Y4AsP2Se (space group P2/m), +1.5% biaxial strain in the (001) plane by HSE06 → cell volume per atom 23.8 Å³ per atom